Calculations on the reaction CoCp2 → Co(C5H5)* + C5H5* (CoCp2 = bis(cyclopentadienyl)cobalt) on Cu₂O(100) with 5.6 bridging OH per 100 Å² (model for the native oxide on copper) (1.43 nm² cell, gas at 10 Pa) with transition-state theory on HSE06-D3(BJ)//r²SCAN+rVV10 (remark: r2SCAN+rVV10 missed its lab check on sticking probabilities; a higher saddle may lie on the way; a lower path may exist; a spin crossing wasn't calculated; its electronic state is in doubt; with estimated vibrations) yield a common logarithm of the forward reaction rate coefficient (per second, from the adsorbed state) at 250 °C of -2.2. With rev-vdW-DF2, we obtain for Ru(CH2CHCHCH) adsorbed on Ru(10-11) (remark: this method missed its lab check) a formation energy (reference species: Ru(s), CH₄(g), H₂(g)) of 3.30 eV. Calculations on Cl2 adsorbed on bare TiN(100) (coverage 0.86 per nm², reacted: split into 2 × Cl (on Ti), 1 Cl-Cl bond opened) with RPBE (remark: the same calculation in r2SCAN+rVV10 missed its lab check) yield a reactive adsorption energy from the gas (negative if exothermic) of -4.43 eV. Calculations on a Ga atom (bonded to 4 O; 3.50 Å from the defect) at an O vacancy holding two H (charge 0; as two H on metals; the missing O was bonded to 1 In and 2 Ga; nearest metals Ga at 1.6 Å, In at 2.2 Å, Ga at 2.5 Å, Zn at 2.9 Å and Ga at 3.6 Å) in InGaZnO₄ (amorphous, low density, 5.53 g/cm³) with HSE06 on r²SCAN geometries (remark: such values missed their lab check; a learned potential made the glass) yield a quadrupole interaction constant C_Q of the ⁷¹Ga nucleus of 12.8 MHz. With transition-state theory on rev-vdW-DF2//r²SCAN+rVV10, we obtain for the reaction N-H* + HfCl4 → N-HfCl3* + HCl at a full inhibitor layer of dichlorodimethylsilane (bound by SiMe2Cl2 + H* → SiC2H6Cl* + HCl; 2.6 per nm²), less one molecule per cell, on NH₂/NH-terminated amorphous Si₃N₄ (4.3 NH₂/nm², 4.3 NH/nm²) (1.16 nm² cell, gas at 10 Pa) (remark: not checked against measurements; from a constrained structure, not a true saddle; its edge-sharing tetrahedra may be unusually reactive; one patch of a glass that a learned potential made; the products lie above the transition state; the slab has a lower form; with estimated vibrations) a log10 of the net rate per site in s⁻¹ at 150 °C, for this reaction in the absence of competing ones of -0.9, a log10 of the net rate per site in s⁻¹ at 250 °C, for this reaction in the absence of competing ones of 1.1 and a log10 of the net rate per site in s⁻¹ at 350 °C, for this reaction in the absence of competing ones of 0.9. Calculations on N_O-N_O in α-Al₂O₃ (charge +1, spin 1/2, about C1 symmetry, nucleus: Al with 5 O at 1.84 to 1.99 Å and 1 N at 1.93 Å, 1.93 Å from the atom with the most spin) with PBEsol on HSE06 geometries (remark: the isotropic part lacks core polarization) yield a ²⁷Al isotropic hyperfine coupling constant of -10.6 MHz and a ²⁷Al dipolar hyperfine coupling b (A∥ = a_iso + 2b) of 1.42 MHz. With r²SCAN ΔSCF, we obtain for a Zn atom (with a share of the trapped electrons; neighbours O at 1.95, 1.97 and 2.01 Å; nearest metal In at 2.65 Å; 4.96 Å from the defect) at interstitial H (charge -1; as a hydroxyl; nearest metals Zn at 2.3 Å, In at 2.5 Å, In at 2.6 Å, In at 2.8 Å and In at 2.8 Å) in amorphous In-Zn oxide (In:Zn = 1:1) (remark: not checked against measurements; a learned potential made the glass; metals trap two of the electrons, and in HSE06 such forms are almost never as stable as charge +1; includes a lasting rearrangement of the glass; without the cell's charged background, about 0.2 eV higher per unit of positive charge) a core-electron binding energy shift ΔCEBE of Zn 2p from the Zn mean in the defect-free film of -0.09 eV. Calculations on the first transition state in the aqueous oxidation of the In-P bond of In(OH)2(H2O)-PH2 (a cluster model of InP) by H2O2 (3 further explicit waters, etchant at 1 mol/L, multistep oxidation; at this point: P-O forms, O-O breaks and 2 H transfers) with B3LYP-D4/C-PCM yield a r(In–P_leaving) of 2.517 Å and an absolute value of the imaginary frequency of 548 cm^-1. Calculations on ZrN (Fm3̄m, cubic) (in tension along [100], other stresses relaxed) with PBEsol (remark: past the first instability in r2SCAN) yield a tensile stress (true) at 10% extension of 30.8 GPa, a tensile stress (true) at 12.5% extension of 31.5 GPa and a tensile stress (true) at 15% extension of 30.8 GPa. Calculations on the reaction Hf(NMe2)4 → Hf(NMe2)3* + NMe2* (Hf(NMe2)4 = tetrakis(dimethylamido)hafnium) at a full inhibitor layer of butylphosphonic acid (bound by BuPO3H2 → PC4H10O3* + ½ H2; 5.4 per nm²), less one molecule per cell, on bare Cu(111) (1.48 nm² cell) with rev-vdW-DF2//r²SCAN+rVV10 (remark: not checked against measurements; a surface atom is drawn up, over an unknown barrier; from a constrained structure, not a true saddle; the inhibitors move aside, over an unknown barrier; the reference layer relaxed to a lower form) yield an apparent barrier (transition state vs. separated reactants) of 3.02 eV and an energy barrier with respect to the adsorbed state of 3.49 eV. Calculations on the etch step (*O)3Si(OH) + HF(g) + HF(g) → (*O)2SiF(OH) + *OH + HF(g) (HF breaking the Si-O back bond, with a second HF as the proton's relay) on hydroxylated α-cristobalite SiO₂(101) with 4.9 single silanols per nm² (1.63 nm² cell) with r²SCAN+rVV10 yield a ΔE_ZPE for the barrier measured from the adsorbed state of -0.07 eV, a ZPE(TS) − ZPE(separated reactants) of 0.11 eV, a zero-point correction to the co-adsorption energy of both molecules before reaction of 0.18 eV and a zero-point energy correction to the reaction energy, from separated reactants to separated products of 0.12 eV. Calculations on tetragonal (P42/nmc) HfO2 with Y on 6.25% of the cation sites and compensating vacancies on 1.56% of the O sites (clamped to the polar phase's (001) plane at -1% biaxial strain, in its own lowest orientation, one quasi-random Hf30Y2O63 cell) with LDA (remark: not checked against measurements) yield a shortest pseudocubic lattice parameter of 4.943 Å, a median of the three pseudocubic lattice parameters of 5.039 Å and a largest pseudocubic lattice parameter of 5.142 Å. With TASK on r²SCAN geometries, we obtain for tetragonal SnO₂ (P42/mnm) doped with 8.6×10²⁰ cm⁻³ Nb (3.12% of the Sn sites) (periodic array of neutral dopants, at the undoped r2SCAN lattice, no spin-orbit coupling) (remark: the same calculation in HSE06 missed its lab check; dopant states pin the Fermi level, so the carrier count is an estimate) a cc component of the optical mass tensor for undoped host bands rigidly filled to the same electron density of 0.276 mₑ and a basal-plane (⊥ c) electron conductivity mass of the pristine host under equivalent rigid-band n-type doping of 0.335 mₑ. Calculations on Y on Ni's site in NiSi2 (Fm-3m) with PBEsol (remark: not checked against measurements) yield a lowest principal elastic dipole moment (positive sign: defect expands the lattice) of 2.0 eV, a middle principal value of the elastic dipole tensor Pij (positive = expands the crystal) of 29.9 eV and an elastic dipole tensor, max. principal value (> 0 for expansion) of 29.9 eV. Calculations on Os on Zr's site in monoclinic ZrO2 (P21/c) (net spin 3 μB at charge +1 and 2 μB at charge 0) with r2SCAN yield a mass-weighted lattice relaxation ΔQ between the +1 and 0 charge states of 1.33 amu^½ Å and a maximum atomic displacement between charge states +1 and 0 of 0.13 Å. With RPBE on r²SCAN+rVV10 geometries, we obtain for a polar Pca2_1 Hf₀.₅Zr₀.₅O₂(111) slab between the (0001) faces of two ruthenium electrodes shorted together (6 cation planes thick, ordered alloy, at +2% biaxial strain, hcp Ru strained to fit the film, abrupt single-domain model, polarization counted from cubic fluorite) (remark: not checked against measurements) an out-of-plane internal field E_int in the film (positive if parallel to the polarization) of 1.1 MV/cm. Calculations on an O atom (bonded to 1 Si at 1.59 Å and 1 Hf at 2.04 Å with an angle of 127°; 0.5 Å into the amorphous Hf0.5Zr0.5O2 from the interface) in a stack of amorphous SiO₂ with an amorphous Hf₀.₅Zr₀.₅O₂ overlayer with HSE06 ΔSCF (remark: atoms' shifts narrowly missed their lab check; one small model of the interface) yield an EB − ⟨EB⟩ for O 1s (average taken inside the amorphous Hf₀.₅Zr₀.₅O₂) of 0.35 eV. With PBE0-D3(BJ)//ωB97X-D3(BJ), we obtain for gaseous AsO2Br (name: bromodioxoarsenic) (remark: not checked against measurements) a vertical IP of 11.57 eV, an adiabatic ionization energy of 11.15 eV, a vertical electron affinity (VEA) of 1.59 eV, an adiabatic electron affinity (AEA) of 3.09 eV and an anion vertical detachment energy of 4.07 eV. With HSE06 on r²SCAN+rVV10 geometries, we obtain for an unsupported (112) thin film of I41/amd anatase TiO₂ with a thickness of 6 metal-atom layers (with 1 × (O replaced by 2 Cl) on each face per 29 Å² cell) (remark: not checked against measurements; these methods wrongly put other TiO2 phases below rutile) an energy relative to the bulk rutile (P42/mnm) phase and free HCl and H2O at 0 K of 72.2 meV per cation and an E_bulk(parent crystal) − E_bulk(rutile, P42/mnm) of -91.7 meV per cation. With r²SCAN-D4/SMD//B3LYP-D4, we obtain for Si–N bond rupture upon HCl attack on the silicon nitride model compound Si(NHSiH₃)₂(OH)-NHSiH₃ in aqueous media (3 further explicit waters, etchant at 1 mol/L, its parts already together, associative path) (remark: this method missed its lab check) a complexation free energy at 25 °C (reactant complex minus separated reactants) of 5.4 kJ/mol, a Gibbs free energy change at 25 °C from the separated reactants to transition state 1 (Si-Cl bond-forming step) of 47.7 kJ/mol, a Gibbs free energy change for forming the intermediate adduct from the separated reactants at 25 °C of 42.7 kJ/mol, a Gibbs energy of the Si–N cleavage transition state (TS2) at 25 °C measured from the reactants at infinite separation of 52.2 kJ/mol and a product-complex free energy at 25 °C, referenced to the free reactants of 18.1 kJ/mol. Calculations on cleavage of SiH₃SiHSiH₃* into SiH₃SiH* and SiH₃* on PtSi(011) terminated by Si (axis convention b < a < c) with harmonic transition-state theory on RPBE//rev-vdW-DF2 (remark: an earlier saddle may be higher) yield a decadic logarithm of the forward rate coefficient in s⁻¹ at 200 °C of 1.8, a decadic logarithm of the forward rate coefficient in s⁻¹ at 300 °C of 3.6, a decadic logarithm of the forward rate coefficient in s⁻¹ at 400 °C of 4.9 and a 300 °C reverse rate constant per site at unit coverages, log10(k/s⁻¹) of 1.7. With RPBE, we obtain for one Cu adatom at the A step of Ni(111), the step with a square microfacet a first-neighbour Ni distance at the step foot of 2.45 Å, a Bader atomic charge at the step foot of 0.04 e and a magnitude of the Hirshfeld spin moment at the step's foot of 0.01 μ_B. Calculations on Ni diffusion in bulk fcc Al with RPBE (remark: the same calculation in r2SCAN missed its lab check) yield an Arrhenius activation energy for diffusion, including any point-defect formation term of 1.44 eV. With HSE06 ΔSCF on r²SCAN geometries, we obtain for a hydroxyl's O at an O vacancy holding two H (charge +2) in amorphous In-Ga-Zn oxide (In:Ga:Zn = 1:3:2) (remark: a learned potential made the glass; without the cell's charged background, about 0.2 eV higher per unit of positive charge; some sites include a lasting rearrangement of the glass) an O 1s XPS binding-energy shift from the element's mean in the defect-free film (6-site average) of 1.68 eV, a ΔBE(O 1s) relative to the O mean in the defect-free film (min of 6 sites) of 1.03 eV and a ΔBE(O 1s) relative to the O mean in the defect-free film (max of 6 sites) of 2.38 eV.